Calculated properties

Bi solute atom at the [001] symmetric tilt Σ5 (310) grain boundary in face-centred cubic Cu, substituting for Cu 2.1 Å from the boundary plane, one solute atom per 0.81 nm²
functional: DFT (r2SCAN)
remark: this method missed its lab check
segregation energy from a substitutional site in bulk Cu (negative if bound): -0.65 eV